First-principles data

SnGeTe2S2 in C2 was studied in LDA, where its mixing enthalpy with respect to I-4 SnGeS4 and I-4 SnGeTe4 equals 18.22 meV atom⁻¹.